α-TiCu₄ by GGA-PBEsol (remark: without LO-TO splitting) → highest phonon wavenumber at q = 0 (without LO–TO splitting) 278 cm-1
MoFe₃Si₂ (space group #123), uniaxially strained by +0.8% along [001] by HISS (remark: without LO-TO splitting) → highest phonon wavenumber at q = 0 (without LO–TO splitting) 494 cm-1